ScAu$_4$Sn (space group F$\bar{4}$3m) was studied in optB88-vdW, where its calculated band gap equals 0.00 eV.
ordered Ga$_2$Te$_{1.5}$Se$_{1.5}$ (space group P1) (under 4 GPa) was studied in DFT (PBEsol), where its volume equals 25.0 Å³ per atom.
K2OsZnC6N6 (space group Fm-3m) was studied in DFT (PBEsol), where its calculated band gap equals 3.62 eV.
Within HSE06 hybrid DFT, BiAlO$_2$S (space group P4mm) is found to have a lowest optical phonon at the zone centre (negative if imaginary) of 123.8 cm⁻¹.
CsRbK2I4 (space group P2/m) (at 4 GPa) was studied in r2SCAN meta-GGA, where its longest distance from Cs to its first shell of neighbours equals 3.571 Å and its change in volume equals -19.11 %.
CuSn2 (space group I4/mcm) was studied in HSE06 hybrid DFT, where its density of states within about 0.2 eV of the Fermi level equals 0.367 states/eV per atom.
Within HSE06 hybrid DFT, Y$_3$Pt$_2$Zn (space group P4/mmm) is found to have a calculated band gap of 0.00 eV.
Within MS2, AuCa2N (space group R-3m, No. 166) is found to have a calculated smallest direct gap of 0.705 eV.